* Ca2TiGeO6 (P2_1/c): G0W0@r2SCAN (with r2SCAN's spin-orbit coupling added) calculated lowest direct G₀W₀ quasiparticle gap including SOC 5.37 eV, calculated G0W0+SOC direct–fundamental gap difference 0.02 eV
* Cs2Ga2Te3S (C2/c): HSE06 hybrid DFT calculated Eg 1.81 eV